With HSE, we obtain for KHgTlCl6 (potassium mercury thallium chloride) in P312, no. 149 an elastic stiffness coefficient c33 of 13.56 GPa, an elastic stiffness coefficient c44 of 5.28 GPa, a Voigt-Reuss-Hill Poisson ratio ν_VRH of 0.398, a polycrystalline longitudinal sound velocity of 2.254 km/s, a polycrystalline shear wave velocity of 0.926 km/s and a θD from elastic constants of 98.95 K.
Calculations on ordered ZnS0.75Se0.25 in P-4m2, no. 115 with GGA-PBEsol yield an elastic stiffness coefficient c33 of 101.7 GPa, an elastic stiffness coefficient c44 of 45.08 GPa, a Voigt-Reuss-Hill Poisson ratio ν_VRH of 0.310, a polycrystalline longitudinal sound velocity of 5.112 km/s, a polycrystalline shear wave velocity of 2.683 km/s and a θD from elastic constants of 329.0 K.
With GGA-PBEsol, we obtain for LaHfSbO6 in P312, no. 149 an elastic stiffness coefficient c33 of 149.7 GPa, an elastic stiffness coefficient c44 of 57.88 GPa, a median ħω of optical transitions of 8.450 eV, a Voigt-Reuss-Hill Poisson ratio ν_VRH of 0.323, a polycrystalline longitudinal sound velocity of 5.525 km/s and a polycrystalline shear wave velocity of 2.826 km/s.
With r²SCAN, we obtain for Ta3Si in I-4 an elastic stiffness coefficient c33 of 390.7 GPa, an elastic stiffness coefficient c44 of 88.07 GPa, a Voigt-Reuss-Hill Poisson ratio ν_VRH of 0.316, a polycrystalline longitudinal sound velocity of 4.932 km/s, a polycrystalline shear wave velocity of 2.559 km/s and a θD from elastic constants of 332.8 K.
Calculations on La2Ni3MnGe4 (lanthanum nickel manganese germanide) in P-4m2, no. 115 with GGA-PBEsol yield an elastic stiffness coefficient c33 of 168.4 GPa, an elastic stiffness coefficient c44 of 69.43 GPa, a largest atomic spin magnetic moment of 2.803 μB, a Voigt-Reuss-Hill Poisson ratio ν_VRH of 0.300, a polycrystalline longitudinal sound velocity of 4.874 km/s and a polycrystalline shear wave velocity of 2.605 km/s.
With r²SCAN, we obtain for BeAl2SiN4 in I-42m, no. 121 an elastic stiffness coefficient c33 of 359.4 GPa, an elastic stiffness coefficient c44 of 211.0 GPa, a Voigt-Reuss-Hill Poisson ratio ν_VRH of 0.223, a polycrystalline longitudinal sound velocity of 11.37 km/s, a polycrystalline shear wave velocity of 6.788 km/s and a θD from elastic constants of 1060 K.
Calculations on Rb2CdTiO4 (rubidium cadmium titanium oxide) in I-4, no. 82 with GGA-PBEsol yield an elastic stiffness coefficient c33 of 38.60 GPa, an elastic stiffness coefficient c44 of 19.61 GPa, a Voigt-Reuss-Hill Poisson ratio ν_VRH of 0.366, a polycrystalline longitudinal sound velocity of 3.741 km/s, a polycrystalline shear wave velocity of 1.720 km/s and a θD from elastic constants of 218.7 K.
Calculations on β-cristobalite-type GeO2 in I-42d, no. 122 with LDA yield an elastic stiffness coefficient c33 of 43.45 GPa, an elastic stiffness coefficient c44 of 14.88 GPa, a Voigt-Reuss-Hill Poisson ratio ν_VRH of 0.259, a polycrystalline longitudinal sound velocity of 3.514 km/s, a polycrystalline shear wave velocity of 2.005 km/s and a θD from elastic constants of 266.3 K. In the lab, GeO2 (amorphous) shows a Poisson's ratio of 0.214 (glass), a transverse speed of sound of 2.21 km/s (290 K) and a Debye temperature of 309 K (low-temperature limit). In the lab, GeO2 (rutile, P42/mnm) shows a longitudinal speed of sound of 8.56 km/s (298 K).
With HSE, we obtain for Zr6N6TeS2 in P-31m, no. 162 an elastic stiffness coefficient c33 of 264.9 GPa, an elastic stiffness coefficient c44 of 95.30 GPa, a Voigt-Reuss-Hill Poisson ratio ν_VRH of 0.279, a polycrystalline longitudinal sound velocity of 6.740 km/s, a polycrystalline shear wave velocity of 3.732 km/s and a θD from elastic constants of 499.7 K.
Calculations on ordered Mg0.5Cd0.5S in P4/mmm, no. 123 (lattice fixed to that of MgCdSe2) with HSE yield an elastic stiffness coefficient c33 of 59.17 GPa, an elastic stiffness coefficient c44 of 40.14 GPa, a Voigt-Reuss-Hill Poisson ratio ν_VRH of 0.248, a polycrystalline longitudinal sound velocity of 4.473 km/s, a polycrystalline shear wave velocity of 2.590 km/s and a θD from elastic constants of 306.0 K.
Calculations on FeRh2Ga3 in P4/mmm with GGA-PBEsol yield an elastic stiffness coefficient c33 of 326.8 GPa, an elastic stiffness coefficient c44 of 102.5 GPa, a Voigt-Reuss-Hill Poisson ratio ν_VRH of 0.303, a polycrystalline longitudinal sound velocity of 5.767 km/s, a polycrystalline shear wave velocity of 3.068 km/s and a θD from elastic constants of 436.8 K.
Calculations on YSc2ZnN (yttrium scandium zinc nitride) in P4/mmm, no. 123 with HISS yield an elastic stiffness coefficient c33 of 232.8 GPa, an elastic stiffness coefficient c44 of 83.63 GPa, a Voigt-Reuss-Hill Poisson ratio ν_VRH of 0.188, a polycrystalline longitudinal sound velocity of 6.888 km/s, a polycrystalline shear wave velocity of 4.269 km/s and a θD from elastic constants of 530.2 K.
With r²SCAN, we obtain for GeSi4C4Sn in I-4, no. 82 an elastic stiffness coefficient c33 of 296.2 GPa, an elastic stiffness coefficient c44 of 171.3 GPa, a Voigt-Reuss-Hill Poisson ratio ν_VRH of 0.182, an empirical Vickers hardness estimate of 20.21 GPa, a polycrystalline longitudinal sound velocity of 8.793 km/s and a polycrystalline shear wave velocity of 5.484 km/s.
With GGA-PBEsol, we obtain for Li2Lu2Pd2SnSi in R3m (on the lattice of Li2Lu2Pd2SiGe) an elastic stiffness coefficient c33 of 255.0 GPa, an elastic stiffness coefficient c44 of 51.26 GPa, a Voigt-Reuss-Hill Poisson ratio ν_VRH of 0.296, a polycrystalline longitudinal sound velocity of 4.726 km/s, a polycrystalline shear wave velocity of 2.545 km/s and a θD from elastic constants of 337.2 K.
Calculations on Mg4IrPtIn2 intermetallic in P-6m2, no. 187 with r²SCAN yield an elastic stiffness coefficient c33 of 140.4 GPa, an elastic stiffness coefficient c44 of 23.49 GPa, a Voigt-Reuss-Hill Poisson ratio ν_VRH of 0.347, a polycrystalline longitudinal sound velocity of 4.191 km/s, a polycrystalline shear wave velocity of 2.029 km/s and a θD from elastic constants of 252.5 K.
With GGA-PBEsol, we obtain for Zr4N2SbS in P-6m2, no. 187 an elastic stiffness coefficient c33 of 286.0 GPa, an elastic stiffness coefficient c44 of 126.8 GPa, a Voigt-Reuss-Hill Poisson ratio ν_VRH of 0.280, a polycrystalline longitudinal sound velocity of 6.344 km/s, a polycrystalline shear wave velocity of 3.506 km/s and a θD from elastic constants of 464.2 K.
Calculations on Bi2O3 (bismuth oxide) in P-421c, no. 114 with GGA-PBEsol yield an elastic stiffness coefficient c33 of 85.64 GPa, an elastic stiffness coefficient c44 of 31.64 GPa, a Voigt-Reuss-Hill Poisson ratio ν_VRH of 0.120, a polycrystalline longitudinal sound velocity of 2.720 km/s, a polycrystalline shear wave velocity of 1.788 km/s and a θD from elastic constants of 227.8 K. Experimentally, Bi2O3 (α, P21/c) has a Debye temperature of 316 K.
With HSE, we obtain for CoNiGeSi3 in R3m an elastic stiffness coefficient c33 of 282.3 GPa, an elastic stiffness coefficient c44 of 57.34 GPa, a Voigt-Reuss-Hill Poisson ratio ν_VRH of 0.324, a polycrystalline longitudinal sound velocity of 6.734 km/s, a polycrystalline shear wave velocity of 3.438 km/s and a θD from elastic constants of 487.3 K.
With GGA-PBEsol, we obtain for InAl2C (indium aluminum carbide) in R-3m, no. 166 an elastic stiffness coefficient c33 of 286.3 GPa, an elastic stiffness coefficient c44 of 15.13 GPa and a Voigt-Reuss-Hill Poisson ratio ν_VRH of 0.305.
With HSE, we obtain for Ba3W2O9 (barium tungsten oxide) in R-3m, no. 166 an elastic stiffness coefficient c33 of 156.8 GPa, an elastic stiffness coefficient c44 of 46.47 GPa, a Voigt-Reuss-Hill Poisson ratio ν_VRH of 0.266, a polycrystalline longitudinal sound velocity of 4.856 km/s, a polycrystalline shear wave velocity of 2.740 km/s and a θD from elastic constants of 374.9 K.
Calculations on Sc2Pt9Ga intermetallic in P4/mmm, no. 123 with HSE yield an elastic stiffness coefficient c33 of 314.2 GPa, an elastic stiffness coefficient c44 of 103.9 GPa, a Voigt-Reuss-Hill Poisson ratio ν_VRH of 0.329, a polycrystalline longitudinal sound velocity of 4.460 km/s, a polycrystalline shear wave velocity of 2.251 km/s and a θD from elastic constants of 302.2 K.
Calculations on CsNa2Au3Sb2 (cesium sodium gold antimonide) in R-3m, no. 166 with WC yield an elastic stiffness coefficient c33 of 31.30 GPa, an elastic stiffness coefficient c44 of 22.23 GPa, a Voigt-Reuss-Hill Poisson ratio ν_VRH of 0.278, a polycrystalline longitudinal sound velocity of 2.435 km/s, a polycrystalline shear wave velocity of 1.351 km/s and a θD from elastic constants of 148.2 K.
Calculations on Sr3Ta2ZrO9 (strontium tantalum zirconium oxide) in P-3m1, no. 164 with GGA-PBEsol yield an elastic stiffness coefficient c33 of 258.4 GPa, an elastic stiffness coefficient c44 of 117.3 GPa, a Voigt-Reuss-Hill Poisson ratio ν_VRH of 0.307, a polycrystalline longitudinal sound velocity of 6.423 km/s, a polycrystalline shear wave velocity of 3.388 km/s and a θD from elastic constants of 475.6 K.
Calculations on Ni2AuIn2 intermetallic in P3m1, no. 156 with GGA-PBEsol yield an elastic stiffness coefficient c33 of 261.1 GPa, an elastic stiffness coefficient c44 of 36.07 GPa, a Voigt-Reuss-Hill Poisson ratio ν_VRH of 0.347, a polycrystalline longitudinal sound velocity of 4.134 km/s, a polycrystalline shear wave velocity of 2.000 km/s and a θD from elastic constants of 262.5 K.